DFT results

| formula | space group | case | method | remark | highest phonon wavenumber at q = 0 (without LO–TO splitting) [1/cm] |
|---|---|---|---|---|---|
| AlBr2I | No. 2 | under an applied pressure of 2 GPa | HSE06+D3(BJ) | without LO-TO splitting | 472 |